PBEsol gives RbCrVCl6 (P-31c) a formation energy of -1.39 eV per atom.